According to TASK, O vacancy in the vicinity of the a-SiO2/a-Hf0.5Zr0.5O2 interface (site in the amorphous Hf0.5Zr0.5O2 film, 2.7 Å off interface 1, bonds to 2 hafnium and 1 zirconium) (remark: one site in one model; a metastable level in HSE06; includes a wider rearrangement of the stack; not converged with the cell's size; the same calculation in HSE06 missed its lab check) has a thermodynamic transition level ε(+1/0) relative to the valence band maximum of amorphous Hf0.5Zr0.5O2 of 3.95 eV.